Simulation summary

When the Si_Zr–Cl_O pair in m-zirconium dioxide (charge 0, spin 1/2, on the O site with 3 Zr at a mean 2.09 Å, about C1 symmetry, nucleus: Zr with 7 O at 2.07 to 2.27 Å, 3.18 Å from the atom with the most spin) is calculated with PBEsol on HSE06 geometries (remark: hardly checked against measurements for such a metal; this charge is never the stable one; much of the isotropic part may be the PAW potential's error; the isotropic part is numerically unsure by about 3 MHz; the orbital term is left out, and may be large; the isotropic part lacks core polarization), the isotropic ⁹¹Zr HFCC is 22.4 MHz.
We ran r2SCAN+rVV10 on a loss peak (mostly the O-H stretch of hydrogen-bonded OH bonded to Ga and In; the higher in wavenumber of 2 such) in the infrared difference spectrum (after less before, reacting groups only, field normal to the surface, 20 cm-1 line width) of the step O-H* + O-SiH2(NEt2)* → (O)2SiH2* + HNEt2 (earlier: SiH2(NEt2)2 binds at O-H and loses NEt2 as HNEt2) on amorphous InGaZnO4 with 6.9 OH per nm² (1.2 nm² cell) (remark: such values missed their lab check in r2SCAN+rVV10; one small patch, and a learned potential made the glass; the product may have lower forms) and found that its harmonic vibrational wavenumber ν̃ is 3412 cm^-1.